Simulation summary

1. yttrium dialuminide [#227]: PBEsol resistivity at 300 K 34.5 μΩ cm
2. La2Pt3Si [#25]: PBEsol logarithmic mean energy of the phonons that couple 8.5 meV, London penetration depth without defects 71 nm, coherence length without defects 247 nm, spread of the superconducting gap over the Fermi surface 100 %, product of λ and the phonons' mean square energy 99 meV²
3. V2O3F3 [#1]: r²SCAN+U energy of formation -2.65 eV per atom
4. InTeS [#14]: HSE06 calculated least direct gap 1.04 eV